First-principles data

Formula; Space group; Case; Functional; Result; expt.
Ca2CuO3; Immm; -; spin-polarised G0W0 from HSE06; margin from the conduction edge up to the lowest empty d level by G0W0 from HSE06 0.30 eV; -
Nb3Mo9Mn8C4; R32; -; DFT-r2SCAN; net magnetic moment 0.0 μB/atom; -
Zn2NiO3; P-3m1; -; r²SCAN+U; formation energy -1.5 eV/atom; -
Cu4(SO4)Se; P4/nbm; -; r²SCAN+rVV10; formation energy -0.6 eV/atom; -
TcAs4; P-1; (1 1 -1)-oriented surface; DFT-r2SCAN; surface energy 0.8 J/m2; -
AlNb3O6; P-1; -; DFT-r2SCAN; formation energy -2.7 eV/atom; -
YAuF6; P4/mnc; -; PET-MAD, harmonic, on a structure that the potential relaxed and DFT didn't; "lowest optical phonon at Γ (negative if imaginary) by a learned potential 38 cm⁻¹; highest phonon at Γ without the LO shift by a learned potential 631 cm⁻¹; lowest phonon among the waves that double the cell (negative if imaginary) by a learned potential 21 cm⁻¹; most imaginary phonon (negative, or 0 if there is none) by a learned potential 0 cm⁻¹; top of the phonon spectrum by a learned potential 631 cm⁻¹; mean phonon frequency by a learned potential 262 cm⁻¹"; -
SrIn2Ge6As2; P-3m1; (10-13)-oriented surface; DFT-r2SCAN; ionization energy 4.3 eV; -
B2 TiCo; Pm-3m; (1 1 0)-oriented surface; DFT-r2SCAN; work function 4.2 eV; -
Ba3CrS5; P63/mcm; -; DFT-r2SCAN; formation energy -1.9 eV/atom; -
Li6LaAs3; Pnma; -; DFT-r2SCAN; formation energy -1.0 eV/atom; -
Ge2Si; P-1; -; DFT-r2SCAN; formation energy 0.0 eV/atom; -
Ba5NiO2; P-1; -; DFT-r2SCAN; formation energy -1.4 eV/atom; -
CuAu2TiSe4; P21/m; -; r²SCAN+rVV10; "density 7.74 g/cm³; energy above competing phases 127 meV/atom; cohesive energy 3.87 eV/atom; states at Fermi level 0.30 per eV per atom"; -
WO3; P6mm; -; r²SCAN+U; "density 6.34 g/cm³; energy above competing phases 18 meV/atom"; WO3 (P21/c): density = 7.16 g/cm³ (crystalline, approximate)
NbO(SeO3)F; P212121; -; r²SCAN+rVV10; formation energy -2.1 eV/atom; -